Simulation summary

With r2SCAN meta-GGA, we obtain for Sr6Au(CN2)2N3 (space group P21212) a CBM effective mass of 0.71 mₑ.

With r2SCAN meta-GGA, we obtain for PtRu5Sc6 (space group Immm) an average net Bader charge per Sc atom of 1.51 e, an average net Bader charge per Ru atom of -1.46 e and an average net Bader charge per Pt atom of -1.79 e.

With r2SCAN meta-GGA, we obtain for YTiGe4 (space group Amm2) an unscreened plasma frequency of 3.71 eV, a square root of the mean-square Fermi velocity of 5.67 ×10⁵ m/s, a ρ·λ of 22.4 ×10⁻¹⁶ Ω m², a minimum plasma frequency of 1.91 eV, a highest plasma frequency ωp in any direction of 4.44 eV and a resistivity scaling figure of merit ρλ for the best axis of 16.9 ×10⁻¹⁶ Ω m².

Experiment gives CdBr2 (R-3m) a density of 5192 kg/m³ (298 K). Calculations on CdCl2-type CdBr2 with r2SCAN+rVV10 yield a modulus of rigidity of 10.6 GPa, a Young's modulus of 27.3 GPa, a Poisson ratio of 0.29, a density of 5.24 g/cm³, a hydrostatic bulk modulus of 19.5 GPa and a universal anisotropy index (5G_V/GR + KV/KR − 6) of 1.6.

Calculations on Al2MnBr2Cl6 (space group C2/m) with r2SCAN+U+rVV10 yield a Cl 3p-band center vs. VBM (occupied states) of -2.07 eV.

With r2SCAN+rVV10, we obtain for Ba2PoF2 (space group I4/mmm) an in-plane (ab) electron effective mass of 0.72 mₑ and an electron m* (∥ c) of 0.58 mₑ.

With r2SCAN meta-GGA, we obtain for NaCmNb4O12 (space group I4/mmm) a cell volume per atom of 13 A^3/atom.

Calculations on VMnMg2O6 (space group P1) with r2SCAN+U yield a cell volume per atom of 10 A^3/atom.

With r2SCAN meta-GGA, we obtain for Ir4Ca2GeAs3 (space group P-4m2) a Fermi-level DOS including spin-orbit effects of 0.32 per eV per atom.

Calculations on C22H36N4O12 (space group P-1) with r2SCAN+rVV10 yield a hole effective mass along [1−10] of 2.7 mₑ and a hole effective mass along a direction 17° from [110] of 43 mₑ.

With r2SCAN+rVV10, we obtain for Au2HgS2 (space group C2/m) a m*e (∥ layers) of 0.20 mₑ, an electron effective mass for density of states calculations of 0.39 mₑ, an effective density of states in the conduction band at 300 K of 6.1e+18 per cm³, a splitting between the lowest and second-lowest conduction bands of 1.56 eV, an effective mass of holes of 0.79 mₑ and an in-plane mh* of 0.91 mₑ.

With r2SCAN+rVV10, we obtain for SiBr2 (space group C2/c) a silicon 3p occupation number per atom of 2.4, a bromine 4p occupation number per atom of 5.3 and a Br 4p-band center vs. VBM (occupied states) of -2.39 eV.

With r2SCAN+U, we obtain for CeKFr2F6 (space group Fm-3m) an E_hull of 0.0 meV per atom and a density of 5.36 g/cm³.

With r2SCAN meta-GGA, we obtain for Rb2BaC2O6 (space group R-3m) an E_hull of 25 meV per atom, a cohesive energy (E_coh) of 5.37 eV per atom and a density of 3.75 g/cm³.

With HSE06 hybrid DFT, we obtain for TiCrO4 (space group P2/c) a calculated bandgap energy of 1.6 eV.

With r2SCAN+rVV10, we obtain for La5CaS6 (space group C2/m) a Re(ε) at 633 nm of -1.9 and an imaginary dielectric function ε2(633 nm) of 1.7.

Calculations on RhNiCrMo (space group Pmmm) with r2SCAN meta-GGA yield a bare Drude plasma energy of 5.19 eV, a smallest principal Drude plasma energy ħω_p of 4.72 eV, a lowest plasmon excitation energy of 9.43 eV, a percentage of solar radiation absorbed by an opaque slab of 34 %, a light transmittance τv of a 10 nm layer of 9 % and a spectral width of the indefinite-permittivity range of 0.00 eV.

Calculations on LaBTeO5 (space group Pbca) with r2SCAN meta-GGA yield an average Bader volume of La of 17.8 Å3, an average Bader volume of B of 1.6 Å3, an average Bader volume of Te of 18.0 Å3 and an average Bader volume of O of 14.5 Å3.

With r2SCAN meta-GGA, we obtain for Pd6TaSb (space group P4/mmm) a modulus of rigidity of 57.0 GPa, a Young's modulus of 155 GPa, a Poisson ratio of 0.36, a density of 12.4 g/cm³, a hydrostatic bulk modulus of 179 GPa and a universal anisotropy index (5G_V/GR + KV/KR − 6) of 0.39.

With r2SCAN+rVV10, we obtain for NaHgAuSe2 (space group Pccm) a CBM effective mass of 0.36 mₑ.

Calculations on Ni2Te3O7(SeO3) (space group Pnma) with r2SCAN+U yield a shortest Se–O distance of 1.72 Å, a shortest Te–O distance of 1.88 Å and a shortest Ni–O distance of 2.02 Å.

With r2SCAN+U, we obtain for BaNiReO6 (space group C2) an absolute local spin moment on Ni including SOC of 0.99 μ_B and a net spin moment with SOC of 1.00 μB per formula unit.

Calculations on CoGeTeO6 (space group P-31c) with r2SCAN+U yield a max. atomic-sphere spin moment ms of 2.68 μ_B, an average spin splitting within 1 eV below the valence band maximum of 0.008 eV, a mean spin-splitting energy over the first 1 eV of the unoccupied bands of 0.003 eV and an energy of the lowest competing magnetic order relative to the lowest altermagnetic order of 1.8 meV per magnetic atom.

With r2SCAN meta-GGA, we obtain for Pt2Rh5Ru2 (space group P-1) a Fermi-level DOS including spin-orbit effects of 1.12 per eV per atom and an E_coh (SOC) of 5.43 eV per atom.